DFT results

Task: estimate the rVV10 result for NbVO5 (#31).
Answer: bulk modulus B_0 121 GPa

Q: What does r2SCAN give for SrPt3Ga2 (P6/mmm)?
A: The bulk modulus B_0 is 142 GPa.

Q: What does PBEsol give for AgCuAl2Te4 (#121)?
A: The bulk modulus B_0 is 54 GPa.

Task: estimate the PET-MAD-S 1.6 (machine-learned potential) result for Rh12Ti3Al (#42).
Answer: bulk modulus B_0 218 GPa

Task: estimate the MACE-MPA-0 (machine-learned potential) result for MgHgSe2 (#8).
Answer: bulk modulus B_0 41 GPa

Task: estimate the PET-MAD-S 1.6 (machine-learned potential) result for Mg4CdGeS4Te2 (#8).
Answer: bulk modulus B_0 56 GPa

Task: estimate the r2SCAN result for YZr3Cu2 (#99).
Answer: bulk modulus B_0 94 GPa

Task: estimate the PBEsol result for MgHgTe2 (#31).
Answer: bulk modulus B_0 39 GPa

Q: What does HSE06 give for Ba2Pt5Au5 (#47)?
A: The bulk modulus B_0 is 123 GPa.

Task: estimate the PET-OMAD-S (machine-learned potential) result for CaAuAl (#129).
Answer: bulk modulus B_0 63 GPa

Q: What does PET-MAD-S 1.6 (machine-learned potential) give for Hf4NbMoC2N4 (#1)?
A: The bulk modulus B_0 is 253 GPa.

Q: What does r2SCAN give for Zr3AlO (#63)?
A: The bulk modulus B_0 is 146 GPa.

Q: What does BLYP give for Rb2NaP (P63/mmc)?
A: The bulk modulus B_0 is 13 GPa.

Q: What does PBEsol give for Ag7AuAlGeSb (#8)?
A: The bulk modulus B_0 is 108 GPa.

Q: What does r2SCAN give for NaLiZnTe2 (#156)?
A: The bulk modulus B_0 is 28 GPa.

Task: estimate the MACE-MPA-0 (machine-learned potential) result for CaCuAs (I41md).
Answer: bulk modulus B_0 64 GPa

Q: What does PET-MAD-S 1.6 (machine-learned potential) give for Sc2LiAgHf2Se8 (#44)?
A: The bulk modulus B_0 is 55 GPa.

Experimentally, Sn (β, I41/amd) has a bulk modulus of 58 GPa.
Q: What does PET-OMat-S (machine-learned potential) give for Sn (Cmcm)?
A: The bulk modulus B_0 is 31 GPa.

Task: estimate the PET-MAD-S 1.6 (machine-learned potential) result for Sr2Ag6Sn (#164).
Answer: bulk modulus B_0 55 GPa

Q: What does SevenNet-l3i5 (machine-learned potential) give for ZrVS4 (Pc) (remark: doubtful: it relaxed to a cell whose proportions differ from the given one's by over 8%)?
A: The bulk modulus B_0 is 66 GPa.

Q: What does WC give for Na2LiTeF (#123)?
A: The bulk modulus B_0 is 35 GPa.

Q: What does MACE-MPA-0 (machine-learned potential) give for FePt2Pd2Ni3 (#10)?
A: The bulk modulus B_0 is 199 GPa.

Task: estimate the PBEsol result for Zr2PtNi2 (P4/mbm).
Answer: bulk modulus B_0 183 GPa

Q: What does MACE-MPA-0 (machine-learned potential) give for Mn5Fe7Co2Ge2 (#6)?
A: The bulk modulus B_0 is 143 GPa.

Q: What does PET-OMAD-S (machine-learned potential) give for Y4Ag2InGa (#166)?
A: The bulk modulus B_0 is 65 GPa.

Q: What does MACE-MPA-0 (machine-learned potential) give for LiZrCu3Au (#160)?
A: The bulk modulus B_0 is 109 GPa.

Q: What does PET-OMat-S (machine-learned potential) give for Ca3NiAl3Si2 (#189)?
A: The bulk modulus B_0 is 69 GPa.

Q: What does PBEsol give for Nb3MoCN2 (#71)?
A: The bulk modulus B_0 is 303 GPa.

Task: estimate the GFN1-xTB (tight binding) result for GaAl3P3Bi (#160).
Answer: bulk modulus B_0 57 GPa

Q: What does PET-MAD-S 1.6+D3(BJ) (machine-learned potential) give for In8AsP2Sb5 (Cm)?
A: The bulk modulus B_0 is 50 GPa.

Q: What does r2SCAN give for Mn4CuAl5 (#123)?
A: The bulk modulus B_0 is 112 GPa.

Q: What does r2SCAN give for La2InGe2 (P4/mbm)?
A: The bulk modulus B_0 is 61 GPa.